Computed values

DFT-PBEsol gives a neutral Ag vacancy (site 1 of 2) in Ag3In [Cmmm] (under +0.5% of biaxial strain in the (110) plane, 32-atom cell) a mean radial displacement of the defect's first coordination shell (positive outward) of -0.033 angstrom and a largest atomic shift in the host crystal of 0.072 angstrom.